{"formula": "CH3C(O)O on Ru(0001)", "xc": "rev-vdW-DF2", "remark": "this method missed its lab check", "formation energy relative to CH4(g), H2O(g) and H2(g) [eV]": 0.95}
{"formula": "interstitial F in a non-crystalline In-Ga-Zn mixed oxide (In:Ga:Zn = 2:1:1 by moles of metal)", "case": "fluoride site in the -1 state, F–cation distances 1.99 Å (Ga) and 2.19 Å (In), EF at the CB edge, ref. ½F2", "xc": "DD-PBE0", "remark": "a learned potential made the glass; not checked against measurements; one site in one model", "defect formation energy E^f[X^q] for q = -1 [eV]": -3.32}
{"formula": "interstitial O in amorphous In-Ga oxide (In:Ga = 1:1)", "case": "at a site where it rests at charge 0 as a peroxide ion, with O bonded to In at 2.17 Å, In at 2.19 Å, and O bonded to Ga at 1.96 Å, Ga at 2.20 Å, In at 2.29 Å, Fermi level at the conduction band minimum, against ½O2", "xc": "HSE", "remark": "a learned potential made the glass; not checked against measurements, and a related check on crystals missed; one site in one model", "defect formation energy E^f[X^q] for q = 0 [eV]": 1.09, "defect formation energy E^f[X^q] for q = -2 [eV]": -0.88}
{"formula": "SiClN(CH3)2/Ti5Si3(0001) with mixed Si/Ti termination", "xc": "r2SCAN+rVV10//rev-vdW-DF2", "remark": "the same calculation in rev-vdW-DF2 missed its lab check; run without spin, with rev-vdW-DF2's change with spin added; the program warned about an electronic state; some starts fell apart, so it may be short-lived", "E_f vs. CH4(g), NH3(g), SiH4(g), HCl(g) and H2(g) [eV]": -1.68}
{"formula": "O vacancy near the Si(001)/SiO2 boundary (model no. 2)", "case": "depth 3.9 Å in a-SiO2 from interface 1, site with 2 Si bonds, Fermi level at the Si valence-band maximum, referenced to O2 molecules", "xc": "HISS", "remark": "one site in one model; not checked against measurements", "E^f (q = 0) [eV]": 5.78}
{"formula": "CH3C(CH2)O on Cu(111)", "xc": "optB88-vdW//rev-vdW-DF2", "remark": "the same calculation in rev-vdW-DF2 missed its lab check", "formation energy relative to CH4(g), H2O(g) and H2(g) [eV]": 2.81}
{"formula": "F interstitial in an amorphous In-Ga mixed oxide (In:Ga = 2:1 by moles of metal)", "case": "fluoride site in the -1 state, F–cation distances 1.98 Å (Ga) and 2.25 Å (In), EF at the CB edge, ref. ½F2", "xc": "HSE", "remark": "a learned potential made the glass; not checked against measurements; one site in one model; includes a lasting rearrangement of the glass", "defect formation energy E^f[X^q] for q = -1 [eV]": -2.29}
{"formula": "interstitial O near the interface of HfO2/SiO2 on Si(001)", "case": "6.5 Å into the Si from interface 1, the upper (001) face of Si against SiO2, bonded to 2 Si at charge 0, Fermi level at the VBM of Si, against O2 molecules", "xc": "r²SCAN", "remark": "one site in one model; not converged with the cell's size; not checked against measurements", "E^f (q = 0) [eV]": -2.94}
{"formula": "CH3C(CH)OH on Ir(111)", "xc": "r2SCAN+rVV10//rev-vdW-DF2", "remark": "the same calculation in rev-vdW-DF2 missed its lab check; some starts fell apart, so it may be short-lived", "formation energy relative to CH4(g), H2O(g) and H2(g) [eV]": 2.27}
{"formula": "peroxide defect formed by hole self-trapping (charge state +2) in amorphous In-Ga-Zn-O (In:Ga:Zn = 1:1:4)", "case": "average of sites at the valence band top, EF set to the conduction band minimum, perfect film as the energy zero", "xc": "HISS", "remark": "a learned potential made the glass; not checked against measurements, and a related check on crystals missed", "defect formation energy E^f[X^q] for q = +2 [eV]": 4.30}
{"formula": "N on O's site in amorphous InGaZnO4", "case": "at an O site originally bonded to Ga at 1.81 Å, Zn at 2.00 Å, In at 2.10 Å, Fermi level at the conduction band minimum, against ½N2 and ½O2", "xc": "HSE06 (relaxed in HSE06)", "remark": "a learned potential made the glass; not checked against measurements, and a related check on crystals missed; one site in one model", "defect formation energy E^f[X^q] for q = +1 [eV]": 5.56, "defect formation energy E^f[X^q] for q = 0 [eV]": 4.84, "defect formation energy E^f[X^q] for q = -1 [eV]": 4.04}
{"formula": "nitrogen substituting for oxygen in amorphous indium zinc oxide with In:Zn = 1:1", "case": "O site, host d(O–In) = 2.10, 2.14, 2.17, 2.18 Å, EF = E_CBM, μ = ½E(N2) and ½E(O2)", "xc": "HSE06 (relaxed in HSE06)", "remark": "a learned potential made the glass; not checked against measurements, and a related check on crystals missed; one site in one model", "defect formation energy E^f[X^q] for q = +1 [eV]": 5.03, "defect formation energy E^f[X^q] for q = 0 [eV]": 5.00, "defect formation energy E^f[X^q] for q = -1 [eV]": 4.03}
{"formula": "TiCp adsorbed on Al-terminated Al3Ti(110)", "xc": "rev-vdW-DF2", "remark": "this method missed its lab check", "reaction energy of formation from solid titanium, gaseous CH4 and gaseous H2 [eV]": 3.97}
{"formula": "substitutional F at the O site in a-InGaZnO with In:Ga:Zn = 2:3:1", "case": "for EF at the conduction band minimum and ½F2 and ½O2 reservoirs, at the oxygen site formerly bound to gallium at 1.85 and 2.02 Å and indium at 2.09 Å", "xc": "r²SCAN", "remark": "a learned potential made the glass; not checked against measurements; one site in one model; in a larger cell the conduction band may take its electrons", "defect formation energy E^f[X^q] for q = -1 [eV]": 1.00}
{"formula": "Al(CH3CH(CH2)CH3)Br* on Al-terminated Al3Ta(110)", "xc": "r2SCAN+rVV10//rev-vdW-DF2", "remark": "the same calculation in rev-vdW-DF2 missed its lab check", "ΔE_form (ref. Al(s), HBr(g), CH4(g), H2(g)) [eV]": 0.49}
{"formula": "CH3C(CH)NH2 adsorbate on CoSi2(111), Si-terminated", "xc": "RPBE//rev-vdW-DF2", "remark": "the same calculation in rev-vdW-DF2 missed its lab check", "formation energy relative to CH4(g), NH3(g) and H2(g) [eV]": 3.59}